Simulation summary

| Crystal | Space group | System | Method | Remark | Result |
|---|---|---|---|---|---|
| amorphous InGaZnO_x (In/Ga/Zn molar ratio 1/3/6) | - | O atom (bonded to 1 Ga and 2 Zn; to 1 In, 1 Ga and 2 Zn without the defect; 3.49 Å from the defect) at interstitial H (charge -1; as a hydroxyl; nearest metals Zn at 2.3 Å, Zn at 2.4 Å, Ga at 2.6 Å, Zn at 2.6 Å and In at 3.0 Å) | DFT (r2SCAN) | not checked against measurements; a learned potential made the glass; metals trap two of the electrons, and in HSE06 such forms are almost never as stable as charge +1; includes a lasting rearrangement of the glass; without the cell's charged background, about 0.2 eV higher per unit of positive charge; with the core hole its sign may differ | initial-state O 1s binding energy relative to the average for oxygen in the defect-free film -0.12 eV; ΔE<sub>B</sub>(O 1s, initial state) with respect to the same site in the defect-free cell -0.53 eV |
| ZrHfO<sub>4</sub> | No. 7 | lanthanum at the zirconium position adjacent to silicon at the hafnium position, polar orthorhombic phase, Hf and Zr in alternate (001) planes, charge 0, spin 1/2, about C1 symmetry, nucleus: Zr with 7 O at 2.03 to 2.41 Å, 2.05 Å from the atom with the most spin | r2SCAN on HSE06 geometries | a lower, rearranged state exists; the isotropic part lacks core polarization; in a test radical the isotropic part was over 25% off the all-electron value | axial hyperfine parameter b of ⁹¹Zr (defined by A∥ = a + 2b) -0.63 MHz |
| amorphous gallium-zinc oxide (2:1 Ga:Zn) | - | O atom (neighbours Ga at 1.78 Å (which has 4 O), Ga at 1.79 Å (4 O)), defect-free, quenched sample 4, 1 eV broadening, energy scale calibrated to ZnO's measured peak | LAK with a full core hole on r2SCAN geometries | not checked against measurements; a learned potential made the glass | O K-edge XAS peak cross-section (1st of 4 peaks) 0.94 Mb; oxygen K-edge photoabsorption cross section at peak 2 of 4 0.92 Mb; σ<sub>abs</sub> at the 3rd of 4 O K-edge peaks 0.42 Mb; O K-edge XAS peak cross-section (peak 4 of 4) 0.44 Mb |
| cubic BAs | - | gold at the boron position | DD-RSH-CAM | - | nearest-neighbour distance d<sub>NN</sub> of Au (neighbour: As), charge +1 2.34 angstrom; Au displacement from the ideal lattice site, charge state +1 0.14 angstrom; nearest-neighbour distance d<sub>NN</sub> of Au (neighbour: As), charge 0 2.34 angstrom; Au displacement from the ideal lattice site, charge state 0 0.11 angstrom |